amorphous InGaZnO4 of low density (5.53 g/cm³), Zn atom (bonded to 4 O; 3.35 Å from the defect) at an O vacancy (charge 0; the missing O was bonded to 3 In and 1 Ga; nearest metals In at 2.2 Å, Ga at 2.2 Å, In at 2.4 Å, In at 2.8 Å and In at 3.0 Å)
functional: r²SCAN
remark: not checked against measurements; a learned potential made the glass; with the core hole its sign may differ
Zn 1s BE shift (initial state only) vs. mean Zn BE of the defect-free film: -0.04 eV
defect-induced initial-state shift in the Zn 1s binding energy of the same atom: 0.01 eV